DFT results

1. Al-substituted 3C-SiC (F-43m) at a doping level of 1.8×10²¹ atoms/cm³ (3.7% of Si lattice positions), non-SOC calculation, ordered array of neutral impurities, host at its undoped r2SCAN lattice constants: HSE06 on r2SCAN geometries (remark: this method missed its lab check) rigid-band optical mass of the undoped host at the same hole density 0.690 m_0, unscreened Drude plasma frequency of the pure host with equivalent rigid-band hole doping 1.89 eV
2. heavily Ga-doped Si3Ge (P-4m2) with 2.08% substitution on the Si sublattice (7.5×10²⁰ cm⁻³), ordered alloy, periodic array of neutral dopants, site beside 2 Si and 2 Ge, at the undoped r2SCAN lattice, site symmetry mm2, no spin-orbit coupling: TASK on r2SCAN geometries (remark: the same calculation in HSE06 missed its lab check; another form is close in energy, and other methods may prefer it) rigid-band optical mass of the undoped host at the same hole density 0.315 m_0, unscreened Drude plasma frequency of the pure host with equivalent rigid-band hole doping 1.82 eV
3. SiGe (F-43m) with In on 0.926% of the Si sites (2.2×10²⁰ cm⁻³), ordered alloy, periodic array of neutral dopants, at the undoped r2SCAN lattice, no spin-orbit coupling: TASK on r2SCAN geometries (remark: the same calculation in HSE06 missed its lab check) rigid-band optical mass of the undoped host at the same hole density 0.264 m_0, unscreened Drude plasma frequency of the pure host with equivalent rigid-band hole doping 1.07 eV
4. Si (Fd-3m) with Ga on 1.56% of the Si sites (7.7×10²⁰ cm⁻³), periodic array of neutral dopants, at the undoped r2SCAN lattice, no spin-orbit coupling: DFT (r2SCAN) (remark: the same calculation in HSE06 missed its lab check) rigid-band optical mass of the undoped host at the same hole density 0.365 m_0, unscreened Drude plasma frequency of the pure host with equivalent rigid-band hole doping 1.71 eV
5. bulk SiGe (F-43m) in which 3.12% of the germanium sites are occupied by indium (impurity density 7.3×10²⁰ cm⁻³), long-range-ordered alloy, regularly spaced neutral dopants, constrained to the pristine r2SCAN cell, no SO coupling: HSE06 on r2SCAN geometries (remark: this method missed its lab check) rigid-band optical mass of the undoped host at the same hole density 0.323 m_0, unscreened Drude plasma frequency of the pure host with equivalent rigid-band hole doping 1.77 eV
6. Si3Ge (P-4m2) with In on 2.08% of the Si sites (7.5×10²⁰ cm⁻³), ordered alloy, periodic array of neutral dopants, site beside 2 Si and 2 Ge, at the undoped r2SCAN lattice, site symmetry mm2, no spin-orbit coupling: LAK on r2SCAN geometries (remark: the same calculation in HSE06 missed its lab check; another form is close in energy, and other methods may prefer it) rigid-band optical mass of the undoped host at the same hole density 0.359 m_0, unscreened Drude plasma frequency of the pure host with equivalent rigid-band hole doping 1.70 eV
7. B-doped 3C-SiC (F-43m, 4.5×10²⁰ cm⁻³, 0.926% of Si sites substituted), non-SOC calculation, ordered array of neutral impurities, host at its undoped r2SCAN lattice constants: DFT (r2SCAN) (remark: the same calculation in HSE06 missed its lab check) rigid-band optical mass of the undoped host at the same hole density 0.682 m_0, unscreened Drude plasma frequency of the pure host with equivalent rigid-band hole doping 0.951 eV
8. Al-doped Si (Fd-3m, 7.7×10²⁰ cm⁻³, 1.56 at.% substitutional Al), non-SOC calculation, ordered array of neutral impurities, host at its undoped r2SCAN lattice constants: LAK on r2SCAN geometries (remark: the same calculation in HSE06 missed its lab check) rigid-band optical mass of the undoped host at the same hole density 0.380 m_0, unscreened Drude plasma frequency of the pure host with equivalent rigid-band hole doping 1.68 eV
9. 2H-MoS2 (P63/mmc) containing 2.3×10²¹ cm⁻³ substitutional Nb_Mo defects (12.5% of Mo sites), layered bulk crystal, periodic neutral dopants, pristine r2SCAN+rVV10 cell, no SOC: LAK on r2SCAN+rVV10 geometries (remark: the same calculation in HSE06 missed its lab check) rigid-band optical mass of the undoped host at the same hole density 0.968 m_0, unscreened Drude plasma frequency of the pure host with equivalent rigid-band hole doping 1.81 eV
10. bulk SiGe (F-43m) in which 1.56% of the germanium sites are occupied by thallium (impurity density 3.7×10²⁰ cm⁻³), long-range-ordered alloy, regularly spaced neutral dopants, constrained to the pristine r2SCAN cell, no SO coupling: LAK on r2SCAN geometries (remark: the same calculation in HSE06 missed its lab check) rigid-band optical mass of the undoped host at the same hole density 0.314 m_0, unscreened Drude plasma frequency of the pure host with equivalent rigid-band hole doping 1.27 eV
11. bulk SiGe (F-43m) in which 3.7% of the silicon sites are occupied by boron (impurity density 8.7×10²⁰ cm⁻³), long-range-ordered alloy, regularly spaced neutral dopants, constrained to the pristine r2SCAN cell, no SO coupling: TASK on r2SCAN geometries (remark: the same calculation in HSE06 missed its lab check) rigid-band optical mass of the undoped host at the same hole density 0.301 m_0, unscreened Drude plasma frequency of the pure host with equivalent rigid-band hole doping 1.99 eV
12. B-substituted 3C-SiC (F-43m) at a doping level of 1.5×10²¹ atoms/cm³ (3.12% of C lattice positions), non-SOC calculation, ordered array of neutral impurities, host at its undoped r2SCAN lattice constants: DFT (r2SCAN) (remark: the same calculation in HSE06 missed its lab check) rigid-band optical mass of the undoped host at the same hole density 0.711 m_0, unscreened Drude plasma frequency of the pure host with equivalent rigid-band hole doping 1.71 eV
13. As-doped Si3Ge (P-4m2, 1.5×10²¹ cm⁻³, 4.17% of Si sites substituted), ordered alloy, periodic array of neutral dopants, site beside 2 Si and 2 Ge, at the undoped r2SCAN lattice, site symmetry mm2, no spin-orbit coupling: TASK on r2SCAN geometries (remark: the same calculation in HSE06 missed its lab check; another form is close in energy, and other methods may prefer it; the sampled k-points may miss some valleys) conductivity effective mass of the undoped host with an equal electron concentration in jellium 0.450 m_0, bare plasma energy of the jellium-doped host at the same electron density 2.15 eV
14. bulk SiGe (F-43m) in which 3.7% of the germanium sites are occupied by boron (impurity density 8.7×10²⁰ cm⁻³), long-range-ordered alloy, regularly spaced neutral dopants, constrained to the pristine r2SCAN cell, no SO coupling: LAK on r2SCAN geometries (remark: the same calculation in HSE06 missed its lab check) rigid-band optical mass of the undoped host at the same hole density 0.342 m_0, unscreened Drude plasma frequency of the pure host with equivalent rigid-band hole doping 1.87 eV
15. Al-substituted 3C-SiC (F-43m) at a doping level of 3.0×10²¹ atoms/cm³ (6.25% of Si lattice positions), non-SOC calculation, ordered array of neutral impurities, host at its undoped r2SCAN lattice constants: TASK on r2SCAN geometries (remark: the same calculation in HSE06 missed its lab check) rigid-band optical mass of the undoped host at the same hole density 0.698 m_0, unscreened Drude plasma frequency of the pure host with equivalent rigid-band hole doping 2.44 eV
16. heavily arsenic-doped 4H-SiC (P6_3mc) with 0.781% silicon-site substitution (3.8×10²⁰ cm⁻³), neutral dopant in a periodic supercell, quasi-cubic site with 4 C neighbors, undoped r2SCAN lattice parameters, 3m site symmetry, without SOC: LAK on r2SCAN geometries (remark: the same calculation in HSE06 missed its lab check; another form is close in energy, and other methods may prefer it) Drude effective mass of the dopant-free host with as many conduction electrons, modelled with rigid bands 0.422 m_0, unscreened plasmon energy of the undoped host at matched electron density in the rigid-band approximation (RBA) 1.11 eV